DFT results

We ran r2SCAN with half a core hole on the O atom (of those within 4 Å) whose 1s level changes most at an O vacancy (charge +2) in low-density amorphous InGaZnO4 (5.53 g/cm³) (remark: such values missed their lab check; a learned potential made the glass; some sites include a lasting rearrangement of the glass) and found that its scatter (1σ) of the centroid of the O K-edge absorption (over 33 sites) is 0.32 eV, its centroid of the O K-edge absorption (over 528 to 548 eV, with 1 eV broadening, calibrated to ZnO's measured peak, mean over the 3 sites where it's bonded to 1 Ga and 3 Zn) is 538.93 eV, its centroid of the O K-edge absorption (over 528 to 548 eV, with 1 eV broadening, calibrated to ZnO's measured peak, mean over the 5 sites where it's bonded to 2 In and 1 Ga) is 538.59 eV, its centroid of the O K-edge absorption (over 528 to 548 eV, with 1 eV broadening, calibrated to ZnO's measured peak, mean over the 3 sites where it's bonded to 2 In, 1 Ga and 1 Zn) is 538.31 eV, its centroid of the O K-edge absorption (over 528 to 548 eV, with 1 eV broadening, calibrated to ZnO's measured peak, mean over the 4 sites where it's bonded to 1 In, 1 Ga and 1 Zn) is 538.64 eV and its centroid of the O K-edge absorption (over 528 to 548 eV, with 1 eV broadening, calibrated to ZnO's measured peak, mean over the 4 sites where it's bonded to 1 In, 1 Ga and 2 Zn) is 538.66 eV.

When an ordered monolayer of the thiol C12H26S (R-SH → RS* + H*, R = dodecyl, H* on a surface anion) on unpassivated (010) face of β-Ga2O3 (1-molecule cell, 1.46 molecules/nm²) is calculated with rev-vdW-DF2 (remark: this kind of calculation missed its lab check), the monolayer thickness (from the uncoated surface's top atom to the molecules', not counting H) is 5.7 Å.

When a near-interface oxygen interstitial in SiO2/4H-SiC(1-100) (d = 0.0 Å into 4H-SiC (interface 2), q = +1: 1 C + 1 Si bonded, q = -2: 2 Si bonded) is calculated with TASK (remark: one site in one model; its rebonding leaves an atom further out short of a bond; the defect moves or rebonds away from this site; its depth differs with its charge; the same calculation in HSE06 missed its lab check), the effective correlation energy U (charge -1) is 1.17 eV.

We ran r2SCAN+rVV10 on a surface Si atom (bonded to 4 Si; 0.1 Å above the adsorbate-free surface's top heavy atom) beside reacted AlMe3 (split into C2H6Al (on Si) and CH3 (on Si)) on bare Si(111), with adatoms and rest atoms (2×2) (coverage 0.65 per nm²) (remark: the real surface's full reconstruction is left out; other products may be lower) and found that its shortest bond length Si-Si is 2.44 Å and its longest bond length Si-Si is 2.57 Å.

We ran HSE06 ΔSCF on r2SCAN geometries on C on O's site next to Y on Zr's site in HfZrO4 (Pc) (polar orthorhombic phase, Hf and Zr in alternate (001) planes, charge -1, on the O site with 2 Hf at 2.13 to 2.25 Å and 2 Zr at 2.13 to 2.26 Å, atom: O with 1 Hf at 2.05 Å, 1 Zr at 2.08 Å and 1 Y at 2.21 Å, 2.2 Å from the defect) (remark: such values missed their lab check) and found that its core-level O 1s binding-energy shift (relative to the same site in the perfect crystal) is -0.55 eV and its core-level O 1s binding-energy shift (relative to the mean over O's sites in the perfect crystal) is -0.79 eV.

When the recoil ejection of GeCl from the surface of initially bare Ge(100), with buckled dimers (p(2×2)), then modified (added HCl: 0.8 per nm²) (kick along the outward normal to the group GeCl as a whole, which has 3 Ge-Ge bonds to the surface and whose Ge lies 2.04 Å below the highest atom, 1.28 nm² cell at 0 K) is calculated with PBEsol on r2SCAN geometries (remark: the same calculation in r2SCAN missed its lab check on differences between elements' cohesive energies), the frozen-atom removal energy (to take neutral GeCl far away with every atom frozen) is 4.77 eV.

When the aqueous cleavage of the Si-Si bond of SiHF-Si on an edge of a ten-atom silicon cage capped with H, as on a (100) face (a cluster model of silicon), by HF with H3O⁺ (associative mechanism, 3 additional explicit waters, preformed etchant complex at 1 mol/L) is calculated with ωB97M-V/SMD//B3LYP-D4 (remark: this method missed its lab check; B3LYP-D4 and ωB97M-V disagree, so the saddle may be misplaced), the gas-phase electronic part of the Gibbs energy barrier at 25 °C is 88.9 kJ/mol, the continuum solvation part of the Gibbs energy barrier at 25 °C is -47.5 kJ/mol, the zero-point part of the Gibbs energy barrier at 25 °C is 3.3 kJ/mol, the thermal enthalpy part of the Gibbs energy barrier at 25 °C is 1.9 kJ/mol and the entropic (-TΔS) part of the Gibbs energy barrier at 25 °C is 53.3 kJ/mol.

When the Hf-Mg pair (Hf_Al–Mg_Al) in α-aluminum(III) oxide (charge -1, spin 1/2, about C3 symmetry, nucleus: Mg with 6 O at 1.96 to 2.13 Å, part of the defect, 2.78 Å from the atom with the most spin) is calculated with r2SCAN on HSE06 geometries (remark: the isotropic part lacks core polarization), the isotropic ²⁵Mg hyperfine coupling a is -0.19 MHz and the axial ²⁵Mg hyperfine coupling b (A∥ = a + 2b) is -0.39 MHz.